1. β-Si₃N₄, C interstitial, charge -2, C1 symmetry: HSE06 at r2SCAN's lattice length of the defect's C-N bond 1.482 Å